Within r²SCAN+D4, PSI3 [P2_1/m] is found to have a net magnetic moment of 0.00 μB per atom. Within GGA-PBE, Y6Ir2Al [Immm] is found to have a density of 6.75 g/cm³, an energy above competing phases of 20 meV/atom, a cohesive energy of 5.39 eV/atom and a states at Fermi level of 0.82 per eV per atom. Na5LiSb2 [Pmmn] was studied in a fit to the RPA's screening (on r²SCAN's bands), where its inverse range of the screening equals 0.98 Å⁻¹. Within r²SCAN, Li2EuGeSe4 [I-42m] is found to have a net magnetic moment of 0.00 μB per atom. La3MnO [Pm-3m] was studied in r²SCAN, where its theoretical band gap equals 0.00 eV. Within r²SCAN, TiFeBe2Ge [I4/mmm] is found to have a volume of 11.9 Å³ per atom. Measurements on AgI (P63mc) find a band gap of 2.8 eV (wurtzite, 300 K). iodargyrite (AgI) was studied in HSE, where its theoretical least direct gap equals 2.53 eV. KEuCl3 [Cmcm] was studied in r²SCAN+U, with Eu²⁺ and U = 5 eV, where its position of the lowest empty 4f level by r2SCAN+U equals 12.2 eV and its position of the highest filled 4f level by r2SCAN+U equals 1.6 eV. RbMgAs [P4/nmm] was studied in r²SCAN, where its density equals 3.56 g/cm³, its energy above competing phases equals -116 meV/atom and its cohesive energy equals 2.60 eV/atom. W3O2Cl14 [P-1] was studied in r²SCAN+D4, where its volume equals 24.8 Å³ per atom. Within r²SCAN+rVV10, Cs2TiCl4F2 [C2/m] is found to have a volume of 27.4 Å³ per atom. Li2MgSiSe4 [I-4] was studied in r²SCAN+rVV10, where its density equals 3.39 g/cm³, its energy above competing phases equals 6 meV/atom and its cohesive energy equals 3.71 eV/atom. Within GGA-PBE, Lu3O4Cl [R-3m] is found to have a density of 8.41 g/cm³, an energy above competing phases of 93 meV/atom and a cohesive energy of 6.56 eV/atom. cryolite-type Na3MnF6 was studied in r²SCAN+U (remark: the magnetic order is undecided), where its net magnetic moment equals 0.40 μB per atom. Li7Ca2CuN4 [Imm2] was studied in r²SCAN, where its density equals 2.33 g/cm³, its energy above competing phases equals 16 meV/atom and its cohesive energy equals 3.30 eV/atom. Within HSE, CrVO4-type TlPO4 is found to have a theoretical band gap of 2.57 eV. Within r²SCAN, Y2Ni11Al6 [R-3m] is found to have a density of 6.46 g/cm³, an energy above competing phases of 78 meV/atom, a cohesive energy of 4.76 eV/atom and a states at Fermi level of 0.56 per eV per atom. ScCrO3 [R3c] was studied in r²SCAN+rVV10, where its largest altermagnetic splitting equals 0.12 eV and its lead of the best altermagnetic order over the best other equals 3.5 meV per magnetic atom. Within r²SCAN+U, Cu4Fe5O9 [Pm] is found to have a net magnetic moment of 0.06 μB per atom. Gd4ZnAl [Pmc21] was studied in GGA-PBE, where its largest atomic moment equals 7.09 μB, its magnetisation equals 0.00 T, its size of the spin polarisation at Fermi level equals 0.0 % and its lead of parallel spins over the best other order equals -1 meV per magnetic atom. Na4ClF5 [R-3m] was studied in HSE, where its theoretical least direct gap equals 3.91 eV. Hg6B8O15 [P2/c] was studied in r²SCAN+rVV10, where its net magnetic moment equals 0.00 μB per atom. Eu2SiSe4 [I-42d] was studied in r²SCAN+rVV10, where its largest atomic moment equals 6.86 μB, its magnetisation equals 0.74 T and its lead of parallel spins over the best other order equals 4 meV per magnetic atom. TiBeP [Pnma] was studied in r²SCAN, where its bulk modulus equals 146 GPa. Within r²SCAN, NaCaP [P-62m] is found to have a density of 2.31 g/cm³ and a cohesive energy of 3.16 eV/atom. Within DD-r²SCANH with spin-orbit coupling, BaV2O6 [C222] is found to have an excess of the least direct gap over the band gap by DD-r2SCANH of 0.06 eV. Within r²SCAN, KMn2Zn2As3 [P4mm] is found to have a formation energy of -0.48 eV per atom. Within r²SCAN, FeZnSb [F-43m] is found to have a net magnetic moment of 0.00 μB per atom. Ni4SiP3 [R3m] was studied in the learned potential PET-OMATPES, at its own relaxed structure and not DFT's, where its volume, as a learned potential alone relaxes it equals 12.18 Å³ per atom, its formation energy, as a learned potential alone relaxes it equals -0.118 eV per atom and its energy above rivals, as a learned potential alone relaxes it equals 358 meV per atom. Li7DyS5 [P3m1] was studied in r²SCAN, where its volume equals 17.6 Å³ per atom. Within r²SCANh, UVF6 [Fm-3m] is found to have a volume of 19.1 Å³ per atom. Within GGA-PBE, Ta4Ni5Si3 [Amm2] is found to have a net magnetic moment of 0.03 μB per atom.